Computed values

Calculations on Lu2Sc6SbAs7 (Imm2) with PET-MAD-S 1.6 (machine-learned potential) yield an average volume per atom of 21.6 Å³/atom. Calculations on intermetallic BaAl (P$\bar{1}$, triclinic) with DFT-PBEsol yield an electronic DOS in a window of about ±0.2 eV centered on the Fermi energy of 0.661 states/eV per atom, a G$_{Hill}$ of 13.42 GPa, a Young's modulus E in the Hill approximation of 34.17 GPa, a Poisson's ratio from the Hill-averaged bulk and shear moduli of 0.273, a polycrystalline P-wave velocity of 3.268 km/s and a polycrystalline shear wave velocity of 1.825 km/s. Calculations on ZrTaGaC (zirconium tantalum gallium carbide) (P3m1, trigonal) with DFT-r2SCAN yield an E$_{form}$ of -0.75 eV per atom. Calculations on Sr$_{2}$ZrTaO$_{6}$ (strontium zirconium tantalum oxide) (Fm$\bar{3}$m, cubic) with DFT-PBEsol yield an average volume per atom of 13.5 Å³/atom. With OFR2, we obtain for Ta2TiSi2C5 (P3m1) (P3m1 order with 30% unlike pairs) (remark: doubtful: it includes the strain energy of another functional's geometry) a relative energy taking the P3m1 atomic ordering with 20% unlike-species pairs as zero of 18.32 meV atom⁻¹. Calculations on Zr$_{2}$Mo$_{2}$CrC$_{5}$ (zirconium molybdenum chromium carbide) (R3m, rhombohedral) with DFT-PBEsol yield a calculated VBM–CBM gap of 0.00 eV. Calculations on wolframite-type gallium tantalate ((001) biaxial strain, ε$_{∥}$ = +3%, ε$_{⊥}$ = 0) with HSE06+BSE yield a refractive index at λ = 589 nm from the Bethe–Salpeter equation of 2.281. Calculations on BaIn$_{2}$Te$_{4}$ (barium indium telluride) (I422, tetragonal) with WC yield a calculated VBM–CBM gap of 0.93 eV.